- Al atom migration along the coincidence-matched Ir(111)/TiN(111) heterointerface with Ti-terminated TiN, coincidence-site match of 16:13 surface cells, θ = 13.9°, TiN strain 0.8%, 0.8%: r2SCAN (remark: this method missed its lab check; an idealized interface; metastable, as the host can rebuild around the defect) energy of the pair of substitutional Al and a vacancy on Ir sites above the most stable state of Al there 1.16 eV
- aqueous oxidation of the Si-P bond of Si(OH)3-PH2 (a cluster model of phosphorus-doped silicon) by H2O2, 3 further explicit waters, etchant at 1 mol/L, a second alternative to the lowest path found, multistep oxidation: LC-ωPBE-D3(BJ)/SMD//B3LYP-D4 (remark: this method missed its lab check) Gibbs energy barrier at 25 °C (largest rise from the reactants or any minimum reached first) 145.4 kJ/mol